HSE06 hybrid DFT predicts that a vacancy of Al next to a vacancy of O in theta-Al2O3 in C2/m (charge +2, spin 3/2, on the Al site with 4 O at a mean 1.77 Å and the O site with 3 Al at a mean 1.83 Å, about Cs symmetry, nucleus: Al with 4 O at 1.76 to 1.79 Å, 5.98 Å from the atom with the most spin, mean of 2 alike) (remark: the ground state is unsure) has a ²⁷Al nuclear quadrupole coupling constant (NQCC) of -7.17 MHz, an EFG asymmetry parameter η of 0.59, an integrated spin magnetization in the atom's Voronoi volume of -0.003 electrons, an atomic s spin population ρs (PAW sphere) of -0.002 electrons, a Np↑ − Np↓ in the atom's PAW sphere of -0.003 electrons and an atomic d spin population ρd (PAW sphere) of 0.001 electrons.
HSE06 hybrid DFT gives the V_Al defect in AlN (charge -2, spin 1/2, about Cs symmetry, nucleus: Al with 4 N at 1.80 to 1.93 Å, 4.98 Å from the atom with the most spin, mean of 2 alike) a ²⁷Al nuclear quadrupole coupling constant (NQCC) of -9.88 MHz, an EFG asymmetry parameter η of 0.17 and an integrated spin magnetization in the atom's Voronoi volume of 0.001 electrons.